amorphous InGaZnO$_4$, O atom (bonded to 3 In and 1 Zn; to 4 In without the defect; 3.52 Å from the defect) at an O vacancy (charge +2; the missing O was bonded to 2 In and 2 Zn; nearest metals Zn at 2.0 Å, In at 2.2 Å, In at 2.5 Å, Zn at 2.6 Å and Ga at 3.1 Å) / LAK on r2SCAN geometries (remark: such values missed their lab check; a learned potential made the glass; includes a lasting rearrangement of the glass; the sign means little, as η is near 1) / nuclear quadrupole coupling constant C_Q of ¹⁷O 2.18 MHz
bulk SnO$_2$ (P42/mnm) in which W substitutes for 6.25 mol% of the Sn (dopant density 1.7×10²¹ cm⁻³), periodic array of neutral dopants, at the undoped r2SCAN lattice, no spin-orbit coupling / LAK on r2SCAN geometries (remark: the same calculation in HSE06 missed its lab check; dopant states pin the Fermi level, so the carrier count is an estimate) / calculated dopant-induced band-gap change ΔE$_g$ between host-derived band edges 0.182 eV
N$_2$O on Si(110) terminated by one H atom per surface Si atom, coverage 0.80 per nm², reacted: split into N2 (unbound) and O (on Si), 1 N-O bond opened / HSE06-D3//r2SCAN+rVV10 (remark: not checked against measurements; other products may be lower) / E$_{ads}$ for reactive adsorption from the gas phase (negative if exothermic) -3.99 eV
amorphous SiO$_2$ bearing 4.1 silicon-bound CH$_3$ groups per square nanometer, O atom (bonded to O and Si of the surface) of adsorbed atomic O, coverage 0.69 per nm² / r2SCAN on r2SCAN+rVV10 geometries (remark: one small patch, and a learned potential made the glass; at best metastable, as a reacted form is lower; a bond of the surface opens) / ground-state q$_{Bader}$(O) -0.84 e